{"formula": "Cs2CuAgO2", "sg": "Fmmm, no. 69", "xc": "PBEsol+U", "remark": "doubtful: it includes the strain energy of another functional's geometry", "ΔE_mix vs. I4/mmm CsAgO and I4/mmm CsCuO [meV per atom]": -5.000}
{"formula": "Cs4Cu3AgO4", "sg": "Fmm2, no. 42", "xc": "DFT (LDA)", "ΔE_mix vs. I4/mmm CsAgO and I4/mmm CsCuO [meV per atom]": -1.617}